Computed values

We ran r2SCAN+rVV10//rev-vdW-DF2 on the loss of one ligand from Ru(acac)2* to give Ru(acac)* + acac* on Ru(10-15) (acac: acetylacetonate) (remark: the same calculation in rev-vdW-DF2 missed its lab check; the barrier may be too low, as DFT didn't follow the whole path) and found that its activation barrier from the adsorbed reactant is 0.38 eV.
When inward diffusion of H at the Al/Ir-terminated IrAl(110) surface (the most weakly bound atom of an adsorbed layer of 9.8 H atoms/nm² (5 per cell), with the others left on the surface, from its most stable site up to 2.15 Å deep to that 2.15 to 4.3 Å deep) is calculated with RPBE on rescaled rev-vdW-DF2 geometries (remark: not checked against measurements), the overall barrier (without zero-point energy) is 0.73 eV.